We ran r²SCAN on HSE06 geometries on a pair made of La on the Zr site and La on the Zr site in monoclinic zirconium(IV) oxide (charge -1, spin 1/2, about C1 symmetry, nucleus: O with 3 Zr at 2.06 to 2.15 Å, 2.56 Å from the atom with the most spin) (remark: this charge is never the stable one; in a test radical the isotropic part was over 25% off the all-electron value) and found that its isotropic ¹⁷O hyperfine coupling a is -17.2 MHz and its axial ¹⁷O hyperfine coupling b (A∥ = a + 2b) is -13.6 MHz.

We ran DD-PBE0 on HSE06 geometries on a pair made of Hf on the La site and the O vacancy in hexagonal lanthanum sesquioxide (charge -2, spin 3/2, on the O site with 4 La at a mean 2.39 Å, about C3v symmetry, nucleus: O with 4 La at 2.35 to 2.48 Å, 5.89 Å from the atom with the most spin) (remark: the ground state is unsure) and found that its isotropic ¹⁷O hyperfine coupling a is -2.21 MHz, its axial ¹⁷O hyperfine coupling b (A∥ = a + 2b) is -0.23 MHz, its quadrupole coupling eQVzz/h of ¹⁷O is -0.68 MHz and its net spin on the atom (in its Voronoi cell) is 0.006 electrons.